DFT results

PBEsol on HSE06 geometries run on bixbyite Y2O3, defect pair of a F-on-O substitution and a F-on-O substitution, charge -1, spin 1/2, about C1 symmetry, nucleus: Y with 4 O at 2.19 to 2.34 Å and 1 F at 2.34 Å, with the most spin finished: N↑ − N↓ in the atom's Voronoi cell = 0.214 electrons
r2SCAN on HSE06 geometries run on hexagonal La2O3, defect pair of a Si-on-La substitution and interstitial O, charge 0, spin 1/2, about C1 symmetry, nucleus: La with 7 O at 2.37 to 2.72 Å, 2.49 Å from the atom with the most spin (remark: this charge is never the stable one) finished: N↑ − N↓ in the atom's Voronoi cell = 0.019 electrons
PBEsol on HSE06 geometries run on rutile GeO2 (P42/mnm, #136), Fe-on-Ge substitution, charge 0, spin 1, about D2h symmetry, nucleus: Fe with 6 O at 1.87 to 1.88 Å, part of the defect and with the most spin finished: N↑ − N↓ in the atom's Voronoi cell = 1.631 electrons
PBEsol on HSE06 geometries run on monoclinic ZrO2, defect pair of a F-on-O substitution and an Y-on-Zr substitution, charge -1, spin 1/2, on the O site with 3 Zr at a mean 2.09 Å, about C1 symmetry, nucleus: Zr with 6 O at 2.09 to 2.30 Å and 1 F at 2.18 Å, with the most spin finished: N↑ − N↓ in the atom's Voronoi cell = 0.245 electrons
HSE06 run on antiferrodistortive TiSrO3, Tc-on-Ti substitution, charge +1, spin 1, about C1 symmetry, nucleus: Ti with 6 O at 1.89 to 2.01 Å, 3.91 Å from the atom with the most spin (remark: some of the distortion may be the host's own) finished: N↑ − N↓ in the atom's Voronoi cell = 0.012 electrons, d-projected spin magnetization within the atom's PAW sphere = 0.012 electrons
r2SCAN on HSE06 geometries run on cubic diamond (C), Hg at a substitutional site, charge +1, spin 3/2, about Td symmetry, nucleus: C with 3 C at 1.49 Å and 1 Hg at 1.94 Å, with the most spin, mean of 4 alike finished: N↑ − N↓ in the atom's Voronoi cell = 0.415 electrons
DD-PBE0 on HSE06 geometries run on α-quartz SiO2 (P3221, #154), defect pair of a Zr-on-Si substitution and the K interstitial, charge 0, spin 1/2, about C1 symmetry, nucleus: Si with 4 O at 1.58 to 1.63 Å, 3.23 Å from the atom with the most spin (remark: this charge is never the stable one) finished: N↑ − N↓ in the atom's Voronoi cell = 0.003 electrons
HSE06 run on sapphire (Al2O3), defect pair of a C-on-O substitution and a Si-on-Al substitution, charge +2, spin 1/2, about C1 symmetry, nucleus: Si with 5 O at 1.78 to 1.92 Å and 1 C at 1.87 Å, part of the defect, 1.87 Å from the atom with the most spin finished: N↑ − N↓ in the atom's Voronoi cell = -0.002 electrons, atomic s spin population ρs (PAW sphere) = -0.005 electrons, p-orbital spin population in the atom's PAW sphere = -0.007 electrons, d-projected spin magnetization within the atom's PAW sphere = 0.002 electrons
HSE06 run on 4H-SiC, defect pair of antisite C on the Si sublattice and a Mg-on-Si substitution, 4H polytype, charge +1, spin 3/2, on the hexagonal site of Si and the quasi-cubic site of Si, about Cs symmetry, nucleus: Mg with 4 C at 2.13 to 2.24 Å, part of the defect, 3.02 Å from the atom with the most spin finished: N↑ − N↓ in the atom's Voronoi cell = 0.096 electrons, atomic s spin population ρs (PAW sphere) = -0.010 electrons, p-orbital spin population in the atom's PAW sphere = 0.033 electrons, d-projected spin magnetization within the atom's PAW sphere = 0.014 electrons
r2SCAN on HSE06 geometries run on diamond cubic Si, defect pair of In at a substitutional site and Te at a substitutional site, charge 0, spin 1/2, about C3v symmetry, nucleus: Si with 4 Si at 2.36 Å, 4.48 Å from the atom with the most spin, mean of 3 alike (remark: the cell is far too small for this state) finished: N↑ − N↓ in the atom's Voronoi cell = 0.003 electrons
PBEsol on HSE06 geometries run on ZrHfO4 (Pc, #7), defect pair of a N-on-O substitution and a N-on-O substitution, polar orthorhombic phase, Hf and Zr in alternate (001) planes, charge +1, spin 1/2, on the O site with 1 Hf and 2 Zr at a mean 2.11 Å and the O site with 1 Hf and 2 Zr at a mean 2.11 Å, about C1 symmetry, nucleus: Hf with 6 O at 2.04 to 2.25 Å and 1 N at 2.34 Å, 3.18 Å from the atom with the most spin finished: N↑ − N↓ in the atom's Voronoi cell = 0.038 electrons
DD-PBE0 on HSE06 geometries run on zinc-blende GaP, Li-on-Ga substitution, charge -1, spin 1/2, about C3v symmetry, nucleus: P with 4 Ga at 2.36 to 2.38 Å, 3.75 Å from the atom with the most spin, mean of 3 alike finished: N↑ − N↓ in the atom's Voronoi cell = 0.047 electrons
r2SCAN on HSE06 geometries run on monoclinic HfO2 (P21/c), Zr on Hf's site next to interstitial Cu, charge +2, spin 1/2, about C1 symmetry, nucleus: Zr with 7 O at 2.04 to 2.26 Å, part of the defect, 3.8 Å from the atom with the most spin finished: N↑ − N↓ in the atom's Voronoi cell = 0.003 electrons
r2SCAN on HSE06 geometries run on rutile TiO2 (P42/mnm, #136), vanadium-on-Ti substitution, charge -1, spin 1, about D2h symmetry, nucleus: V with 6 O at 2.00 to 2.01 Å, part of the defect and with the most spin finished: N↑ − N↓ in the atom's Voronoi cell = 1.710 electrons
PBEsol on HSE06 geometries run on zinc-blende InP (F-43m, #216), defect pair of a S-on-P substitution and a P-site vacancy, charge +1, spin 1/2, about C1 symmetry, nucleus: P with 4 In at 2.54 to 2.58 Å, 6.43 Å from the atom with the most spin (remark: this charge is never the stable one) finished: N↑ − N↓ in the atom's Voronoi cell = 0.049 electrons
r2SCAN on HSE06 geometries run on wurtzite AlN, defect pair of a Be-on-Al substitution and a Zr-on-Al substitution, charge +1, spin 1/2, about C1 symmetry, nucleus: Zr with 5 N at 2.02 to 2.90 Å, part of the defect, 3.79 Å from the atom with the most spin finished: N↑ − N↓ in the atom's Voronoi cell = -0.001 electrons
PBEsol on HSE06 geometries run on zinc-blende SiGe (F-43m, #216), Ni-on-Si substitution, an ordered alloy, charge -2, spin 1, about C3v symmetry, nucleus: Si with 4 Ge at 2.37 to 2.41 Å, 3.84 Å from the atom with the most spin, mean of 3 alike (remark: not a gapped ground state in this method) finished: N↑ − N↓ in the atom's Voronoi cell = 0.029 electrons
PBEsol on HSE06 geometries run on zinc-blende GaAs (F-43m, #216), defect pair of a Si-on-As substitution and an As-site vacancy, charge +1, spin 1/2, about Cs symmetry, nucleus: Si with 4 Ga at 2.35 to 2.42 Å, part of the defect, 6.15 Å from the atom with the most spin (remark: this charge is never the stable one) finished: N↑ − N↓ in the atom's Voronoi cell = 0.003 electrons
r2SCAN on HSE06 geometries run on wurtzite GaN (P63mc, #186), defect pair of a Ca-on-Ga substitution and a Sc-on-Ga substitution, charge +1, spin 1, about Cs symmetry, nucleus: Sc with 4 N at 2.02 to 2.08 Å, part of the defect, 4.84 Å from the atom with the most spin finished: N↑ − N↓ in the atom's Voronoi cell = 0.002 electrons
PBEsol on HSE06 geometries run on hafnon (HfSiO4), defect pair of a N-on-O substitution and a P-on-Si substitution, charge -1, spin 1/2, about C1 symmetry, nucleus: Si with 4 O at 1.61 to 1.63 Å, 3.65 Å from the atom with the most spin (remark: this charge is never the stable one; not a gapped ground state in this method) finished: N↑ − N↓ in the atom's Voronoi cell = 0.007 electrons
PBEsol on HSE06 geometries run on beta-Si3N4 (P63/m, #176), Y-on-Si substitution, charge -2, spin 1/2, about Cs symmetry, nucleus: Si with 4 N at 1.72 to 1.73 Å, 7.54 Å from the atom with the most spin (remark: this charge is never the stable one) finished: N↑ − N↓ in the atom's Voronoi cell = 0.004 electrons
r2SCAN on HSE06 geometries run on diamond-cubic Ge (Fd-3m, #227), Ti interstitial, at the measured lattice, charge +2, spin 1, about C3v symmetry, nucleus: Ti with 10 Ge at 2.57 to 2.93 Å, part of the defect and with the most spin (remark: a mean over unlike nuclei or directions) finished: N↑ − N↓ in the atom's Voronoi cell = 1.438 electrons